{"compound": "DyRuSi", "space_group": "No. 129", "method": "r2SCAN meta-GGA", "volumetric mass density [g/cc]": 8.49, "energy relative to competing phases [meV atom⁻¹]": -25, "N(EF) [per eV per atom]": 0.58}
{"compound": "ZnAl2O4 spinel", "space_group": "Fd-3m", "method": "r²SCAN+rVV10", "volumetric mass density [g/cc]": 4.65, "energy relative to competing phases [meV atom⁻¹]": -66, "E_coh per atom [eV/atom]": 5.89, "measured": "density = 4.55 g/cm³ (gahnite, given as specific gravity)"}
{"compound": "CaBeF4", "space_group": "Cmcm", "method": "r2SCAN meta-GGA", "volumetric mass density [g/cc]": 2.91, "energy relative to competing phases [meV atom⁻¹]": 14, "E_coh per atom [eV/atom]": 5.46}
{"compound": "cubic ZrO2", "space_group": "Fm-3m", "method": "r²SCAN+rVV10", "volumetric mass density [g/cc]": 6.25, "energy relative to competing phases [meV atom⁻¹]": 46, "E_coh per atom [eV/atom]": 7.65, "measured": "density = 5.89 g/cm³ (cubic, single crystal, synthetic gem cubic zirconia); ZrO2 (phase not stated): cohesive energy = 7.573 eV per atom (heats of formation)"}
{"compound": "LiCaAlF₆", "space_group": "No. 163", "method": "r2SCAN meta-GGA", "volumetric mass density [g/cc]": 3.00, "energy relative to competing phases [meV atom⁻¹]": -20, "E_coh per atom [eV/atom]": 5.26, "measured": "density = 2.99 g/cm³ (trigonal, 300 K)"}
{"compound": "La₃Lu₃Se₇S₂", "space_group": "No. 11", "method": "r2SCAN meta-GGA", "volumetric mass density [g/cc]": 6.53, "energy relative to competing phases [meV atom⁻¹]": 32, "E_coh per atom [eV/atom]": 5.49}
{"compound": "Sm₃Co₂In₄", "space_group": "No. 174", "method": "r2SCAN meta-GGA", "volumetric mass density [g/cc]": 8.35, "energy relative to competing phases [meV atom⁻¹]": 83, "N(EF) [per eV per atom]": 0.28}
{"compound": "BaY₂Si₃O₁₀", "space_group": "No. 11", "method": "r2SCAN meta-GGA", "volumetric mass density [g/cc]": 4.27, "energy relative to competing phases [meV atom⁻¹]": -9, "E_coh per atom [eV/atom]": 6.73}
{"compound": "Li₂SnF₆", "space_group": "No. 162", "method": "r²SCAN+rVV10", "volumetric mass density [g/cc]": 4.35, "energy relative to competing phases [meV atom⁻¹]": -83, "E_coh per atom [eV/atom]": 4.34}
{"compound": "Cu₃Te₂", "space_group": "No. 129", "method": "r2SCAN meta-GGA", "volumetric mass density [g/cc]": 7.37, "energy relative to competing phases [meV atom⁻¹]": 45, "E_coh per atom [eV/atom]": 3.28, "N(EF) [per eV per atom]": 0.39}
{"compound": "Sc₂Co₃Si₅", "space_group": "No. 128", "method": "r2SCAN meta-GGA", "volumetric mass density [g/cc]": 5.09, "energy relative to competing phases [meV atom⁻¹]": 17, "N(EF) [per eV per atom]": 0.35}
{"compound": "SrCd₂Br₆", "space_group": "No. 148", "method": "rev-vdW-DF2", "volumetric mass density [g/cc]": 4.65, "energy relative to competing phases [meV atom⁻¹]": 31}
{"compound": "TaAsSeS", "space_group": "No. 166", "method": "r2SCAN meta-GGA", "volumetric mass density [g/cc]": 6.50, "E_coh per atom [eV/atom]": 4.87, "N(EF) [per eV per atom]": 0.398}
{"compound": "NpO3", "space_group": "R-3c", "method": "r2SCAN meta-GGA", "volumetric mass density [g/cc]": 7.02, "energy relative to competing phases [meV atom⁻¹]": 33, "E_coh per atom [eV/atom]": 6.16}
{"compound": "BaCdSiS₄", "space_group": "No. 40", "method": "r2SCAN meta-GGA", "volumetric mass density [g/cc]": 3.66, "energy relative to competing phases [meV atom⁻¹]": -10, "E_coh per atom [eV/atom]": 4.16}
{"compound": "Ru₂Os₂B₃", "space_group": "No. 160", "method": "r2SCAN meta-GGA", "volumetric mass density [g/cc]": 13.61, "energy relative to competing phases [meV atom⁻¹]": 52, "E_coh per atom [eV/atom]": 7.00, "N(EF) [per eV per atom]": 0.40}
{"compound": "Ba2PtAg", "space_group": "P-3m1", "method": "r2SCAN meta-GGA", "volumetric mass density [g/cc]": 6.53, "energy relative to competing phases [meV atom⁻¹]": 29, "E_coh per atom [eV/atom]": 3.73, "N(EF) [per eV per atom]": 0.40}
{"compound": "UAl3Si", "space_group": "Cmmm", "method": "r2SCAN meta-GGA", "volumetric mass density [g/cc]": 6.40, "energy relative to competing phases [meV atom⁻¹]": 38, "N(EF) [per eV per atom]": 0.60}
{"compound": "LiPt₃B", "space_group": "No. 189", "method": "r2SCAN meta-GGA", "volumetric mass density [g/cc]": 15.52, "E_coh per atom [eV/atom]": 5.37, "N(EF) [per eV per atom]": 0.354}
{"compound": "Bi₅SbO₈(PO₄)₂", "space_group": "No. 3", "method": "r²SCAN+rVV10", "volumetric mass density [g/cc]": 7.93, "energy relative to competing phases [meV atom⁻¹]": 91, "E_coh per atom [eV/atom]": 4.52}
{"compound": "L21 Ru₂FeSn", "method": "r2SCAN meta-GGA", "volumetric mass density [g/cc]": 10.58, "energy relative to competing phases [meV atom⁻¹]": -41, "E_coh per atom [eV/atom]": 5.23, "N(EF) [per eV per atom]": 0.47}
{"compound": "CrGa₄", "space_group": "No. 229", "method": "r2SCAN meta-GGA", "volumetric mass density [g/cc]": 6.26, "energy relative to competing phases [meV atom⁻¹]": -54, "E_coh per atom [eV/atom]": 3.07, "N(EF) [per eV per atom]": 0.08}
{"compound": "UFeB₄", "space_group": "No. 65", "method": "r2SCAN meta-GGA", "volumetric mass density [g/cc]": 9.70, "energy relative to competing phases [meV atom⁻¹]": -11, "E_coh per atom [eV/atom]": 6.31, "N(EF) [per eV per atom]": 0.28}
{"compound": "RbZr₄N₅", "space_group": "No. 186", "method": "r²SCAN+rVV10", "volumetric mass density [g/cc]": 6.34, "energy relative to competing phases [meV atom⁻¹]": 13, "E_coh per atom [eV/atom]": 6.60, "N(EF) [per eV per atom]": 0.16}